crystal, symmetry, system, theory, r²SCAN adsorption energy E_ads of molecularly adsorbed NH3 [eV]
Ba3SrGe2, P-62m, (10-10) surface, r2SCAN meta-GGA, -0.60
YCr4C4 (yttrium chromium carbide), No. 87, (130) slab, r2SCAN meta-GGA, -0.96
Li2BaMg2Si2 (lithium barium magnesium silicide), No. 166, (10-11) slab, r2SCAN meta-GGA, -0.67
Hf3Ni3Sb4 (hafnium nickel antimonide), No. 220, (110) slab, r2SCAN meta-GGA, -1.53
TaW3B4 (tantalum tungsten boride), No. 25, (001) slab, r2SCAN meta-GGA, -1.23
HfSiO, P4/nmm, (101) surface, r2SCAN meta-GGA, -1.03
(110) full-Heusler Co2MnSn surface, -, -, r2SCAN meta-GGA, -0.71
NaY14Ga3S12 (sodium yttrium gallium sulfide), No. 8, (301) slab, r2SCAN meta-GGA, -0.99
Zr2CO, R-3m, (10-14) surface, r2SCAN meta-GGA, -1.02
Co2TiGe, Fm-3m, (110) surface, r2SCAN meta-GGA, -1.20
YCu6Al6, Immm, (001) surface, r2SCAN meta-GGA, -1.22
Ca2CuO3 (dicalcium cuprate), No. 71, (001) slab, r2SCAN meta-GGA, -0.60
Ca2AgSi3 (calcium silver silicide), No. 69, (111) slab, r2SCAN meta-GGA, -0.83
Al2TeS2, I41md, (110) surface, r2SCAN meta-GGA, -1.70
YMnSi (yttrium manganese silicide), No. 129, (001) slab, r2SCAN meta-GGA, -0.93